compound  symmetry  system  method  remark  result
HgMn₄S₂Te₃  R3m, #160  -  HSE  not the ground state  net moment 2.00 μB per atom
MnFeB₂  Amm2, #38  (001)-plane biaxial strain: +4.5%  HISS  -  density of states within about 0.2 eV of the Fermi level 0.242 states/eV per atom; spin polarisation near the Fermi level 3.96 %; largest spin moment on one atom 3.611 μB
SrAuAs  P-6m2, #187  -  r²SCAN  without LO-TO splitting  top optical phonon 160 cm⁻¹
AlGaSb2  R3m  2 + 2 superlattice  r²SCAN  -  density 4.844 g/cm³; mean distance to the nearest neighbour 2.662 Å; lattice constant a 4.354 Å; lattice constant c 42.63 Å; mean distance from Ga to its 4 nearest neighbours 2.661 Å; mean distance from Al to its 4 nearest neighbours 2.670 Å